Simulation summary

ωB97M-V/SMD//B3LYP-D4 with no outer waters gives [Co(C<sub>6</sub>H<sub>6</sub>NO<sub>6</sub>)(H<sub>2</sub>O)<sub>2</sub>]- (solvent: water) (distorted octahedral, quartet, ligand bound by 1 amine N and 3 carboxyl O; ligand, in any protonation state: nitrilotriacetate) an IAO partial charge of Co of 1.38 e, an intrinsic atomic orbital charge on the nitrilotriacetate ligand of -2.52 e, an IAO group charge averaged over the water ligands of 0.07 e, a partial charge on the most positive H atom from intrinsic atomic orbital analysis of 0.433 e and a Co spin population of 2.76.